DFT results

Calculations on AgIn2GaF6 (space group P-3m1) with PBEsol yield a calculated smallest direct gap of 2.703 eV. With HSE06, we obtain for Ga2S2Te (space group Cc) (-3% uniaxial strain along [100]) (remark: doubtful: two programs disagree under PBEsol) a mean distance to the nearest neighbour of 2.316 Å, a shortest distance from S to its first shell of neighbours of 2.212 Å and a longest distance from S to its first shell of neighbours of 2.352 Å. With MACE-MPA-0 (machine-learned potential), we obtain for Y3SbSe2 (space group Immm) a shear modulus (Hill average) of 35.07 GPa, a Young's modulus (Hill average) of 89.29 GPa, a Poisson's ratio (Hill average) of 0.273, a longitudinal speed of sound in a polycrystal of 4.391 km/s, a transverse speed of sound in a polycrystal of 2.454 km/s and an elastic Debye temperature of 274.6 K. With HSE06, we obtain for CaAu2Si (space group R-3m) (on the lattice of CaCu2Si) a calculated band gap of 0.0 eV.